At the PBE level, CaFe2Ni3As3 in Cmcm shows a formation energy of -0.41 eV/atom.

At the LAK level, ZrSe2 in Pca21 (remark: doubtful: it includes the strain energy of another functional's geometry) shows a formation energy of -1.32 eV/atom.

According to PBEsol, ordered Ta0.2Nb0.8N in C2/m has a formation energy of -1.20 eV/atom.

According to rev-vdW-DF2, AgCu3Ru2S6 in C2/m has a formation energy of -0.19 eV/atom.

According to SevenNet-l3i5 (machine-learned potential), LuAlSi2O7 in C2/c has a formation energy of -2.99 eV/atom.

At the PBE level, MgZn2O3 in Cm (Cm order with 39% unlike pairs) (remark: doubtful: it includes the strain energy of another functional's geometry) shows a formation energy of -1.78 eV/atom.

At the r2SCAN level, K5LiSe3 in P-62m shows a formation energy of -1.19 eV/atom.

At the PBE level, Sr2ZrNbO6 in C2/m shows a formation energy of -3.05 eV/atom.

According to LDA, SnMo2VS8 in P-6m2 (remark: doubtful: it includes the strain energy of another functional's geometry) has a formation energy of -0.95 eV/atom.

According to MACE-MPA-0 (machine-learned potential), ordered Ge0.2Si0.8C in R3m (remark: doubtful: it includes the strain energy of another functional's geometry) has a formation energy of 0.39 eV/atom.

At the PBE level, BaZrPb2O7 in Imma (remark: doubtful: it includes the strain energy of another functional's geometry) shows a formation energy of -1.81 eV/atom.

According to PBEsol, In5BN6 in Cm (remark: doubtful: it includes the strain energy of another functional's geometry) has a formation energy of -0.05 eV/atom.

At the SCAN level, NbP in P-6m2 (remark: doubtful: it includes the strain energy of another functional's geometry) shows a formation energy of -1.06 eV/atom.

At the PBE+U level, Li2Ni3NbO8 in P63mc shows a formation energy of -1.80 eV/atom.

At the MACE-MPA-0 (machine-learned potential) level, TaRu2Co in P4/mmm shows a formation energy of -0.19 eV/atom.

According to r2SCAN, MgZnNI in R3m has a formation energy of -0.41 eV/atom.

According to PBEsol, LaSc2N3 in P-3m1 has a formation energy of -1.68 eV/atom.

At the r2SCAN+rVV10 level, La3TaO7 in C2221 (remark: doubtful: it includes the strain energy of another functional's geometry) shows a formation energy of -3.75 eV/atom.

At the MACE-MPA-0 (machine-learned potential) level, Mn4SSeTe2 in R3m shows a formation energy of -0.28 eV/atom.

According to WC, HfMoCN in P-6 (remark: doubtful: it includes the strain energy of another functional's geometry) has a formation energy of -0.72 eV/atom.

At the PET-OMat-S+D3(BJ) (machine-learned potential) level, ordered AlP0.75As0.25 in P-4m2 shows a formation energy of -0.53 eV/atom.

At the PBE level, L12 Pt3Mn (spins ferromagnetic) shows a formation energy of -0.35 eV/atom.

According to PBE, NiInSi in I4mm (remark: doubtful: it includes the strain energy of another functional's geometry) has a formation energy of 0.05 eV/atom.

According to PBE+U, NaCrAsO4 in P-1 has a formation energy of -1.94 eV/atom.

According to PBE+U, Gd3Co6Ge2 in Im-3m has a formation energy of -0.32 eV/atom.

According to PBEsol, TaN in P63mc has a formation energy of -0.87 eV/atom. Measurements on TaN (phase not stated) find a formation enthalpy of -242.62 kJ/mol (298 K).

At the PET-OMat-S (machine-learned potential) level, HfNbCN in R3m shows a formation energy of -1.13 eV/atom.

At the PBE+D3(BJ) level, willemite-II Si3N4 shows a formation energy of -1.14 eV/atom. In the lab, Si3N4 (β, P63) shows a formation enthalpy of -827.8 kJ/mol.

According to LDA, CuZnAlAs2 in Pmmm has a formation energy of 0.16 eV/atom.

At the PBE+rVV10L level, HfTi2N3 in P-3m1 (remark: doubtful: it includes the strain energy of another functional's geometry) shows a formation energy of -1.82 eV/atom.

According to PBE+D3(BJ), Sb4S3Se3 in P2/m has a formation energy of -0.29 eV/atom.

According to PBEsol, Na2GeO3 in Cmc21 has a formation energy of -1.85 eV/atom.